DFT results

BeCd2 (C2/c)
functional: DFT-r2SCAN
remark: doubtful: it includes the strain energy of another functional's geometry
enthalpy of mixing ΔH_mix with respect to pure P63/mmc beryllium and P63/mmc cadmium: 260.8 meV/atom